Computed values

| compound | symmetry | method | remark | excess enthalpy over a mechanical mixture of P63/mmc PdSe and P63/mmc PdTe [meV per atom] |
|---|---|---|---|---|
| Pd<sub>2</sub>TeSe | P-6m2 | DFT (r2SCAN) | doubtful: it includes the strain energy of another functional's geometry | 8.768 |